Calculated properties

formula; space group; case; functional; avg. NN distance rNN [Å]; mean distance d_avg of the 4 nearest atoms from the Au site [Å]
Au1 Cu1 In2 Te4; I-42m, no. 121; constrained to the AgCuIn2Te4 lattice; r2SCAN; 2.671; 2.754